Computed values

Crystal & Space group & Theory & Lowest zone-center optical phonon frequency (negative if imaginary) [cm⁻¹] \\
\hline
Cu3TaSe4 & P-43m & PBEsol & 41.03 \\